DFT results

| Crystal | Case | Method | Remark | Result |
|---|---|---|---|---|
| a-InZnO (In:Zn = 1:2) | Zn atom (bonded to 4 O; 3.76 Å from the defect) at an O vacancy with one H 2.9 Å away (charge -1; as H on metal; the missing O was bonded to 4 Zn; the metals nearest to the vacant site are Zn at 1.5 Å, Zn at 1.6 Å, Zn at 1.8 Å, Zn at 2.3 Å and Zn at 3.2 Å) | HSE06 on r²SCAN geometries | such values missed their lab check; a learned potential made the glass; it may ionize in a larger cell; metals trap two of the electrons, and in HSE06 such forms are almost never as stable as charge +1 | ⁶⁷Zn quadrupolar coupling constant C_Q 13.6 MHz |
| amorphous indium gallium zinc oxide with an atomic ratio of In:Ga:Zn = 1:3:6 | Zn atom (bonded to 4 O at 1.93 to 2.19 Å), non-defective cell, melt-quench realization 5 | DFT (r2SCAN) | such values missed their lab check; a learned potential made the glass | ⁶⁷Zn quadrupolar coupling constant C_Q 24.8 MHz; EFG asymmetry parameter η 0.25 |
| a-InZnO (In:Zn = 1:3) | Zn atom (bonded to 5 O; to 4 O without the defect; 2.19 Å from the defect) at an O vacancy (charge +2; the missing O was bonded to 1 In and 2 Zn; nearest metals Zn at 2.2 Å, In at 2.2 Å, Zn at 2.2 Å, Zn at 2.5 Å and Zn at 2.8 Å) | HSE06 on r²SCAN geometries | such values missed their lab check; a learned potential made the glass | ⁶⁷Zn quadrupolar coupling constant C_Q 28.1 MHz |
| amorphous Ga-Zn oxide (Ga:Zn = 1:2) | Zn atom (bonded to 4 O at 1.90 to 2.07 Å), defect-free, quenched sample 5 | HSE06 on r²SCAN geometries | such values missed their lab check; a learned potential made the glass | ⁶⁷Zn quadrupolar coupling constant C_Q 24.8 MHz |
| amorphous indium gallium zinc oxide with an atomic ratio of In:Ga:Zn = 1:4:1 | Zn atom (bonded to 4 O; 3.21 Å from the defect) at interstitial H (charge -1; as H on metal; nearest metals Ga at 1.8 Å, In at 1.9 Å, Ga at 2.8 Å, Ga at 3.0 Å and Zn at 3.2 Å) | HSE06 on r²SCAN geometries | such values missed their lab check; a learned potential made the glass; usually not the lowest form at this charge | ⁶⁷Zn quadrupolar coupling constant C_Q 20.1 MHz |
| amorphous indium gallium zinc oxide with an atomic ratio of In:Ga:Zn = 1:1:4 | Zn atom (bonded to 3 O; to 4 O without the defect; 1.73 Å from the defect) at an O vacancy (charge 0; the missing O was bonded to 1 In and 2 Zn; nearest metals Zn at 1.6 Å, Zn at 1.7 Å, In at 1.8 Å, Zn at 2.8 Å and In at 3.0 Å) | HSE06 on r²SCAN geometries | such values missed their lab check; a learned potential made the glass; the sign means little, as η is near 1 | ⁶⁷Zn quadrupolar coupling constant C_Q 9.8 MHz |
| a-GaZnO (Ga:Zn = 5:1) | Zn atom (bonded to 5 O and 1 H; to 6 O without the defect; 2.17 Å from the defect) at interstitial H (charge -1; as H on metal; nearest metals Ga at 1.5 Å, Zn at 2.2 Å, Ga at 2.7 Å, Ga at 3.0 Å and Ga at 3.3 Å) | DFT (r2SCAN) | such values missed their lab check; a learned potential made the glass; usually not the lowest form at this charge; includes a lasting rearrangement of the glass; the sign means little, as η is near 1 | ⁶⁷Zn quadrupolar coupling constant C_Q -13.2 MHz; EFG asymmetry parameter η 0.90 |
| a-GaZnO (Ga:Zn = 1:5) | Zn atom (bonded to 4 O at 1.96 to 2.06 Å) (the 3rd highest in coupling of 3 such), non-defective cell, melt-quench realization 4 | DFT (r2SCAN) | such values missed their lab check; a learned potential made the glass | ⁶⁷Zn quadrupolar coupling constant C_Q 12.5 MHz; EFG asymmetry parameter η 0.77 |
| amorphous indium gallium zinc oxide with an atomic ratio of In:Ga:Zn = 2:1:3 | Zn atom (bonded to 4 O; 3.01 Å from the defect) at two interstitial H from a split H2 (charge 0; as one H on metal and a hydroxyl; the metals nearest to either H are Zn at 1.7 Å, Zn at 1.8 Å, Zn at 2.2 Å, In at 2.6 Å and In at 2.8 Å) | LAK on r²SCAN geometries | such values missed their lab check; a learned potential made the glass; the sign means little, as η is near 1 | ⁶⁷Zn quadrupolar coupling constant C_Q -18.1 MHz |
| a-InZnO (In:Zn = 1:5) | Zn atom (bonded to 4 O; 3.41 Å from the defect) at an O vacancy (charge +2; the missing O was bonded to 1 In and 3 Zn; nearest metals Zn at 2.4 Å, Zn at 2.5 Å, Zn at 2.7 Å, Zn at 3.1 Å and In at 3.1 Å) | HSE06 on r²SCAN geometries | such values missed their lab check; a learned potential made the glass; includes a lasting rearrangement of the glass | ⁶⁷Zn quadrupolar coupling constant C_Q 16.2 MHz |
| amorphous Ga-Zn oxide (Ga:Zn = 2:1) | Zn atom (bonded to 4 O; 3.32 Å from the defect) at interstitial H (charge +1; as a hydroxyl; nearest metals Ga at 2.3 Å, Zn at 2.6 Å, Zn at 2.6 Å, Ga at 3.0 Å and Zn at 3.3 Å) | LAK on r²SCAN geometries | such values missed their lab check; a learned potential made the glass; the sign means little, as η is near 1 | ⁶⁷Zn quadrupolar coupling constant C_Q 10.7 MHz |
| a-InZnO (In:Zn = 2:1) | Zn atom (bonded to 4 O; 2.98 Å from the defect) at interstitial H (charge +1; as a hydroxyl; nearest metals Zn at 2.4 Å, Zn at 2.5 Å, In at 2.6 Å, Zn at 2.6 Å and Zn at 3.0 Å) | HSE06 on r²SCAN geometries | such values missed their lab check; a learned potential made the glass; the sign means little, as η is near 1 | ⁶⁷Zn quadrupolar coupling constant C_Q -18.6 MHz |
| amorphous Ga-Zn oxide (Ga:Zn = 1:1) | Zn atom (bonded to 4 O at 1.94 to 2.02 Å), defect-free, quenched sample 8 | DFT (r2SCAN) | such values missed their lab check; a learned potential made the glass | ⁶⁷Zn quadrupolar coupling constant C_Q -13.0 MHz; EFG asymmetry parameter η 0.66 |
| a-InZnO (In:Zn = 1:1) | Zn atom (bonded to 4 O; 3.62 Å from the defect) at interstitial H (charge -1; as a hydroxyl; nearest metals In at 2.5 Å, In at 2.7 Å, In at 2.8 Å, In at 2.8 Å and In at 3.1 Å) | DFT (r2SCAN) | such values missed their lab check; a learned potential made the glass; it may ionize in a larger cell; metals trap two of the electrons, and in HSE06 such forms are almost never as stable as charge +1 | ⁶⁷Zn quadrupolar coupling constant C_Q 22.0 MHz; EFG asymmetry parameter η 0.53 |
| amorphous In-Ga-Zn oxide (In:Ga:Zn = 5:1:6) | Zn atom (bonded to 5 O at 1.89 to 2.37 Å), defect-free, quenched sample 7 | DFT (r2SCAN) | such values missed their lab check; a learned potential made the glass | ⁶⁷Zn quadrupolar coupling constant C_Q -14.8 MHz; EFG asymmetry parameter η 0.40 |
| a-InZnO (In:Zn = 5:1) | Zn atom (bonded to 5 O at 1.93 to 2.14 Å), non-defective cell, melt-quench realization 4 | HSE06 on r²SCAN geometries | such values missed their lab check; a learned potential made the glass | ⁶⁷Zn quadrupolar coupling constant C_Q -13.3 MHz |
| amorphous InGaZnO4 (cooled at 3 K/ps) | Zn atom (bonded to 3 O and 1 H; to 4 O without the defect; 1.79 Å from the defect) at an O vacancy holding one H (charge +1; as H on metal; the missing O was bonded to 1 In, 1 Ga and 1 Zn; nearest metals Ga at 1.9 Å, Zn at 1.9 Å, In at 2.2 Å, Ga at 3.5 Å and Ga at 3.5 Å) | HSE06 on r²SCAN geometries | such values missed their lab check; a learned potential made the glass | ⁶⁷Zn quadrupolar coupling constant C_Q 18.9 MHz |